Within TM, Al substituting for Pb (site 1 of 2) in PbCdSe2 (C2/m) (1 in 12) (remark: doubtful: it includes the strain energy of another functional's geometry) is found to have a substitutional energy of 0.43 eV.